Calculated properties

Formula  Space group  Case  Functional  Remark  Work function [eV]
Nb4V2Mo3  P-3m1, trigonal  (10-10)-oriented surface, thickness t = 11.6 Å  HSE06  -  3.9
RuIr  Pmma, orthorhombic  (001)-oriented surface, thickness t = 14.1 Å  HISS  -  5.3
CaScSe2  P4/mmm, tetragonal  (110)-oriented surface, thickness t = 14.0 Å  optPBE-vdW  -  2.8
Hf3S2SeTe3  -  neutral Se vacancy in a sheet, 36-atom cell  r2SCAN  doubtful  4.4
V5CoPt4  P4/mmm, tetragonal  (110)-oriented surface, thickness t = 7.5 Å  PBEsol  -  4.8
Ba2YS3  P-3m1, trigonal  (11-20)-oriented surface, thickness t = 12.5 Å  PBEsol  -  2.1
Mo2CoNi2Si4  P-3m1, trigonal  (10-10)-oriented surface, thickness t = 13.0 Å  HSE06  -  4.7
Pd8Au2Te  C2/m, monoclinic  (110)-oriented surface, thickness t = 7.8 Å  OFR2  -  4.8
ordered Sr0.5Ca0.5Si2  I-4m2, tetragonal  (100)-oriented surface, thickness t = 10.8 Å  r2SCAN+SOC  -  3.3
MgZr2N  R3m, rhombohedral  (11-20)-oriented surface, thickness t = 8.2 Å  HSE06  -  3.1
Hf6GaP2  P-62m, hexagonal  (10-10)-oriented surface, thickness t = 6.2 Å  SOGGA  -  3.8
YPdBC  P4/nmm  (100) surface, 5.6 Å film  HSE06  -  3.7
Hf2AlC MAX phase  P63/mmc, hexagonal  (10-10)-oriented surface, thickness t = 8.4 Å  r2SCAN+D3(BJ)  -  3.9
AlNbCN  P3m1, trigonal  (11-20)-oriented surface, thickness t = 4.8 Å  HSE06  -  3.4
Ag8Al  I4/mmm, tetragonal  (100)-oriented surface, thickness t = 12.8 Å  r2SCAN+D4  -  4.1
CaScHf2N4  Imma, orthorhombic  (110)-oriented surface, thickness t = 9.1 Å  PBEsol  -  2.3
LaCu2Zn4  I4/mmm, tetragonal  (101)-oriented surface, thickness t = 8.0 Å  r2SCAN+D3(BJ)+SOC  -  4.5
Sc4HfPd5  P4/mmm, tetragonal  (101)-oriented surface, thickness t = 12.8 Å  HSE06  -  3.7
PdAu  Pmma  (100) surface, 11.7 Å film  r2SCAN+SOC  -  5.3
Ca3CuN2O  P4/mmm, tetragonal  (110)-oriented surface, thickness t = 4.9 Å  PBEsol  -  3.2
MgCu5  C2/m, monoclinic  (110)-oriented surface, thickness t = 10.0 Å  r2SCAN+rVV10  -  4.5
Sc5Si3  I4/mcm  (101) surface, 9.5 Å film  r2SCAN  -  3.4
Ti5Cu  Cmmm, orthorhombic  (100)-oriented surface, thickness t = 4.0 Å  PBEsol  -  3.7
Zr2PtGe  -  (010) film, about 8 Å thick (on the ordered crystal's own axes), with Pd for the outermost Pt  HSE06  -  3.6
VIr3  Pm-3m, cubic  (311)-oriented surface, thickness t = 5.7 Å  r2SCAN  -  4.8
SrCa3Ge2  Pmc21  (110) surface, 4.3 Å film  HSEsol+SOC  doubtful: the k-mesh, or the interpolation on it, may be too coarse  2.6
RhNiCu2  I-4m2, tetragonal  (100)-oriented surface, thickness t = 5.5 Å  HSE06  doubtful  4.3
SrTl3  -  (111) film, about 8 Å thick, with La for the outermost Sr  PBEsol  -  3.5
SnAu  Pm-3m, cubic  (110)-oriented surface, thickness t = 14.8 Å  PBEsol+D3(BJ)  -  4.3
Ca3Cu4Si2  C2/m, monoclinic  (010)-oriented surface, thickness t = 4.0 Å  PBEsol  -  3.1
SrRhNiSb2  P4/nmm, tetragonal  (100)-oriented surface, thickness t = 4.5 Å  r2SCAN  doubtful: the k-mesh, or the interpolation on it, may be too coarse  3.9
Fe2Co2Al  R-3m, rhombohedral  (0001)-oriented surface, thickness t = 12.4 Å  PBEsol  -  4.2